DFT results

| Formula | Space group | Method | Result |
|---|---|---|---|
| Sr2Pt3ZnSn4 | P-4m2 | r²SCAN | plasma frequency 4.85 eV; r.m.s. Fermi speed 7.19 ×10⁵ m/s; ρ·λ 15.6 ×10⁻¹⁶ Ω m²; lowest plasma frequency ωp 3.82 eV; largest principal value of ωp 5.30 eV; ρλ product along the best axis 13.1 ×10⁻¹⁶ Ω m² |
| Ag9AlS6 | P1 | r²SCAN | K0 64 GPa |
| tetragonal Rb5CdF8 | I-4, No. 82 | r²SCAN | magnetization 0.046 T; degree of spin polarisation at the Fermi energy -99 % |
| antiperovskite Ca3BiN | Pm-3m | r2SCAN shifted to the HSE06 gap | direct absorption coefficient at 589 nm 8.7 per μm; theoretical maximum power conversion efficiency of a 0.5 μm thick solar cell from direct absorption 30.9 % |
| monoclinic Au5Zn2Ga2 | C2/m, No. 12 | r²SCAN | average QTAIM charge of Au -0.53 e; average QTAIM charge of Zn 0.58 e; average QTAIM charge of Ga 0.74 e |
| MnGa2F6 | C2/c | r2SCAN+U shifted to the HSE06 gap | optical absorption edge at 1 μm⁻¹ (direct transitions only) 5.50 eV; calculated optical absorption onset relative to Eg 0.12 eV; optical absorption edge at 10 μm⁻¹ (direct transitions only) 5.97 eV; direct absorption coefficient at 589 nm 0.00 per μm; theoretical maximum power conversion efficiency of a 0.5 μm thick solar cell from direct absorption 0.0 % |
| orthorhombic Mg2Ga | Pnma, No. 62 | r²SCAN | R(450 nm) 79 %; R(550 nm) 77 %; R(633 nm) 76 %; R(650 nm) 75 % |
| tetragonal LaCoPdP2 | P4/nmm, No. 129 | r²SCAN | ΔHf -1.07 eV/atom |
| rhombohedral Rb3Tl3CoF8 | R-3m, No. 166 | r2SCAN+U | me* 2.10 m₀ |
| triclinic IrV2Se6 | P-1, No. 2 | r2SCAN+rVV10 | ΔHf -0.68 eV/atom |
| monoclinic Y4CTe2 | C2/m, No. 12 | r2SCAN+rVV10 | carbon electric field gradient (Vzz) 0.46 ×10²¹ V/m²; ηQ(C) 0.69; tellurium electric field gradient (Vzz) 13.5 ×10²¹ V/m²; ηQ(Te) 0.27 |
| Ru2Rh3Pt | Cmcm | r²SCAN | ε2^inter(0.5 eV) 233; ε2^inter(0.75 eV) 139; ε2^inter(1 eV) 103; ε2^inter(1.25 eV) 81; ε2^inter(1.5 eV) 62; ε2^inter(2 eV) 33 |